DFT results

Compound, System, Method, Remark, Energy of the parent bulk crystal relative to the bulk monoclinic (P21/c) phase [meV per cation]
"substrate-free HfO2 film with a thickness of 8 cation layers, cut parallel to the (011) plane of the polar Pca21 crystal", "c-axis polarization, per 37 Å² cell: 2 extra OH⁻ on the positive side, 2 extra H⁺ on the negative side", r2SCAN+rVV10, not checked against measurements, 44.8
a free-standing (011) film of 5 cation layers cut from non-polar orthorhombic (Pbcn) Hf0.5Zr0.5O2, "indexed on a 4.9 × 5.7 × 5.2 Å cell, Hf and Zr in alternate planes, bare", PBEsol on r2SCAN+rVV10 geometries, not checked against measurements, 146.2
"substrate-free ZrO2 film with a thickness of 2 cation layers, cut parallel to the (001) plane of the polar Pca21 crystal", "bulk polarization along c, 1×2 supercell, transfer of 1 O²⁻ per 53 Å² cell to the positive termination from the negative one, polarity assigned as cleaved", r2SCAN on r2SCAN+rVV10 geometries, not checked against measurements, 50.0